Q: What does HSE give for monoclinic Pb$_{3}$As$_{2}$O$_{8}$ in No. 12 (on the lattice of Pb3P2O8)?
A: The calculated E$_{g}$^dir is 4.616 eV.

Task: estimate the HSE result for rhombohedral In$_{6}$AlP$_{3}$As$_{4}$ in No. 160.
Answer: calculated energy band gap 0.00 eV

Task: estimate the HSEsol result for Cr6InP in Pm-3.
Answer: density of electronic states g(E) within roughly 0.2 eV on either side of the Fermi level 0.395 states/eV per atom, polycrystalline shear modulus in the Voigt-Reuss-Hill approximation 104.8 GPa, E$_{VRH}$ 268.2 GPa, elastic stiffness constant C$_{11}$ 337.6 GPa, elastic stiffness constant C$_{12}$ 136.1 GPa and elastic stiffness constant C$_{44}$ 107.5 GPa

Task: estimate the GGA-PBEsol result for Cs2H2Te in C2/c.
Answer: conduction-band effective mass 0.53 m0

Q: What does PET-OMAD-S (machine-learned potential) give for hexagonal La$_{2}$PtAs$_{2}$ in No. 194 (+1.5% biaxial strain in the (0001) plane)?
A: The ΔE vs. the undeformed cell is 4.482 meV per atom and the direction-averaged in-plane stress σ$_{ip}$ (positive for tension) is 2.017 GPa.

Q: What does PET-MAD-S 1.6 (machine-learned potential) give for ZnSnH6 in R-3 (remark: doubtful)?
A: The compression modulus is 55 GPa.

Task: estimate the r²SCAN result for orthorhombic ZrBi$_{2}$Sb in No. 36.
Answer: ρ 9.653 g/cm³, mean nearest-neighbor separation 3.033 Å, cell parameter a 4.088 Å, lattice parameter b 10.81 Å, lattice constant c 9.827 Å and mean distance d$_{avg}$ of the 9 nearest atoms from the Zr site 3.114 Å

Task: estimate the TASK result for monoclinic Zr$_{3}$Pt$_{2}$Si$_{4}$ in No. 12.
Answer: density of electronic states g(E) within roughly 0.2 eV on either side of the Fermi level 0.251 states/eV per atom

Q: What does GGA-PBEsol give for tetragonal Pt$_{4}$Rh in No. 87?
A: The density of electronic states g(E) within roughly 0.2 eV on either side of the Fermi level is 1.840 states/eV per atom.

Task: estimate the HSE result for rhombohedral VCoNiSi$_{3}$ in No. 160 (+1.5% uniaxial strain along [1-100]).
Answer: calculated E$_{g}$^dir 1.301 eV and median photon energy of the optical transitions 3.027 eV

Q: What does LDA+SOC give for Sc3Hf2NbIr6 in Cmmm?
A: The volume per atom is 16.0 Å3/atom.

Task: estimate the GGA-PBEsol result for monoclinic Ag$_{2}$CdSiSSe$_{3}$ in No. 8.
Answer: ΔE$_{f}$ -0.35 eV/atom